Calculations on a surface N atom (bonded to 2 H and Si, and to Sn of the adsorbate; donating 2 H bonds to N; 0.1 Å below the adsorbate-free surface's top heavy atom) beside intact adsorbed SnCl4 on β-Si3N4 (0001) facet functionalized with NH2 at 6.0/nm² and NH at 6.0/nm² (surface coverage 0.67 nm⁻²) with r2SCAN+rVV10 yield a N-H bond length (min) of 1.03 Å, a max. N-H bond distance of 1.05 Å, a N–Si bond length of 1.81 Å, a length of the N-Sn bond to the adsorbed species of 2.15 Å and a minimum hydrogen–acceptor distance in hydrogen bonds donated to nitrogen of 1.81 Å.